{"formula": "cyclo[C(CCH)CHCHCHCHCH](ads) on Mo(110)", "xc": "r²SCAN+rVV10//rev-vdW-DF2", "remark": "the same calculation in rev-vdW-DF2 missed its lab check on binding energies", "adsorption free energy in the harmonic approximation at 200 °C and 10 Pa [eV]": -4.71, "adsorption free energy in the harmonic approximation at 300 °C and 10 Pa [eV]": -4.40, "adsorption free energy in the harmonic approximation at 400 °C and 10 Pa [eV]": -4.09}
{"formula": "CH3CCH_ads on ruthenium (0001)", "xc": "RPBE//rev-vdW-DF2", "remark": "the same calculation in rev-vdW-DF2 missed its lab check on binding energies", "adsorption free energy in the harmonic approximation at 200 °C and 10 Pa [eV]": -0.86, "adsorption free energy in the harmonic approximation at 300 °C and 10 Pa [eV]": -0.60, "adsorption free energy in the harmonic approximation at 400 °C and 10 Pa [eV]": -0.34}